r2SCAN+rVV10 gives tetragonal Ti₄O₅(100) grown on tetragonal BPO₄(100) (remark: this method failed a lab check: work of separation) a W_sep of 1.80 J m-2. r2SCAN+rVV10 gives orthorhombic ThSe₂(100) grown on cubic BaSnO₃(100) a W_sep of 0.879 J m-2, a minimum interfacial distance of 2.08 angstrom and an interface dipole of 1.42 eV. r2SCAN+rVV10 gives hexagonal BeO(101̄0) grown on tetragonal TlInSe₂(211), lattice match 2 a W_sep of 0.635 J m-2, a minimum interfacial distance of 2.25 angstrom and an interface dipole of -0.368 eV. r2SCAN+rVV10 predicts that R-3 BaSnF6(11-20) on Fd-3m C(100), fit 2 has a W_sep of 0.287 J m-2, a minimum interfacial distance of 2.75 angstrom and an interface dipole of 0.0937 eV.